DFT results

Formula & Functional & Ta-O distance (new bond in the first product) [Å] & Ta-O Mayer bond order (new bond in the first product) & Hirshfeld charge on the Ta in the first product [e] & H-N distance (new bond in the second product) [Å] & H-N Mayer bond order (new bond in the second product) \\
\hline
gas-phase protolysis Ta((CH3)3CN)(N(CH3)2)3 + H2O2 → Ta((CH3)3CN)(N(CH3)2)2(OOH) + HN(CH3)2 & ωB97X-D3(BJ) & 2.01 & 1.09 & 0.67 & 1.01 & 0.98 \\